Computed values

1. rhombohedral Cd₆S₃Se₂Te (R3m, no. 160): vdW-DF2 (remark: doubtful: it includes the strain energy of another functional's geometry) formation energy -0.66 eV per atom
2. monoclinic Si₄GeSn₃ (P2, no. 3): PET-MAD-S 1.6 (machine-learned potential) formation energy 0.14 eV per atom
3. tetragonal In₃Au₄Zn (P4/mmm, no. 123): rSCAN (remark: doubtful: it includes the strain energy of another functional's geometry) formation energy -0.12 eV per atom
4. tetragonal Pd₂ZnAl (P4/mmm, no. 123): DFT-LDA formation energy -0.76 eV per atom
5. orthorhombic YLuCo₂C₂ (Fmmm, no. 69): GGA-PBEsol formation energy -0.37 eV per atom
6. tetragonal Zr₂Tl (I4/mmm, no. 139): MS1 formation energy -0.22 eV per atom
7. tetragonal KLi₂AsS₄ (I-42m, no. 121): optB86b-vdW (remark: doubtful: it includes the strain energy of another functional's geometry) formation energy -0.98 eV per atom
8. cubic LiMoOsIn (F-43m, no. 216): GGA-PBEsol formation energy 0.04 eV per atom
9. V7Pt (I4/mmm): MACE-MPA-0 (machine-learned potential) formation energy -0.21 eV per atom
10. tetragonal TaTiMoRh (P4mm, no. 99): GGA-PBEsol formation energy -0.45 eV per atom
11. tetragonal Sr₂La₄Pd₃Pt₃ (I4/mmm, no. 139): r²SCAN formation energy -0.92 eV per atom
12. hexagonal HfMoP (P-62m, no. 189): GGA-PBEsol formation energy -1.05 eV per atom